In3N2P (No. 1), neutral native P interstitial (P_i), pure-element reservoirs, 24-atom supercell by DFT-r2SCAN => ΔEf 2.4 eV
Ti2TaW2N5 (P3m1), C substituting for N (next to 3 Ta and 3 Ti), 1 in 20 by DFT-PBEsol => DOS within ~0.4 eV of EF 0.426 states/eV per atom
Ba4Mo2S7O (C2/m) by DFT-HSE06 (remark: doubtful: it includes the strain energy of another functional's geometry) => energy of mixing ΔE_mix (reference states: Ba2MoO4 and Ba2MoS4, both in space group I4/mmm) -11.01 meV/atom
Mo3ReS6Te2 (Pmm2), neutral Te interstitial, 24-atom cell, from the pure elements by r²SCAN+D3(BJ) => ΔEf 3.2 eV
vanadium aluminum carbide MAX phase, O dopant on a C site (O_C), site fraction 1/8 by DFT (LDA) (remark: doubtful: it includes the strain energy of another functional's geometry) => energy of substitution -2.7 eV
Ca-Rh-In compound Ca2RhIn3 (No. 194), neutral Rh-site vacancy (V_Rh), pure-element reservoirs, 36-atom supercell by DFT-r2SCAN => ΔEf 2.0 eV
Fe-Rh-Au-Ga compound FeRh4AuGa2 (No. 123), neutral Fe-on-Au antisite (Fe_Au), pure-element reservoirs, 32-atom supercell by WC (remark: doubtful: it includes the strain energy of another functional's geometry) => ΔEf -0.6 eV
lanthanum ruthenium silicide La2RuSi (No. 160) by DFT-HSE06 => calculated Eg 0.0 eV